crystal	space group	functional	formation energy per atom [eV per atom]
BaNb3S6	P-62m	r2SCAN	-1.62